Computed values

[DFT (PBEsol)] hexagonal Ba2H3NO6 in #189, -1% uniaxial strain along [0001]: low-frequency dielectric constant = 10.0